Simulation summary

- bare α-quartz SiO2(0001), closed by siloxane bridges, band of the antisymmetric C-H stretch of CH2 bonded to C and N (the higher in wavenumber of 2 such; one mode per cell) at the reacting site after the step Hf(NEtMe)4 → Hf(NEtMe)3* + NEtMe*, simulation cell of 1.4 nm²: r2SCAN+rVV10 (remark: such values missed their lab check in r2SCAN+rVV10; the product may have lower forms) harmonic normal-mode frequency 3176 cm⁻¹, band position with Morse anharmonic correction 3049 cm⁻¹, harmonic frequency with H replaced by D 2358 cm⁻¹
- β-Si3N4(0001) surface terminated with 6.0 NH2 and 6.0 NH per nm², band of the less bonded N-H stretch of hydrogen-bonded NH2 bonded to Mo and Si (one mode per cell) at the reacting site after the step Mo(CO)6 → Mo(CO)5* + CO, simulation cell of 1.5 nm²: DFT (PBEsol) (remark: such values missed their lab check in r2SCAN+rVV10; the product may have lower forms) harmonic normal-mode frequency 3302 cm⁻¹
- silicon (100)-(2×1) surface with one OH group and one hydrogen atom per dimer and the groups lined up on one side of the row, band of the bend of OH bonded to Si (one mode per cell) at the reacting site before the step O-H* + SiMe3(NMe2) → O-SiMe3* + HNMe2, simulation cell of 1.2 nm²: r2SCAN+rVV10 harmonic normal-mode frequency 902 cm⁻¹, harmonic frequency with H replaced by D 663 cm⁻¹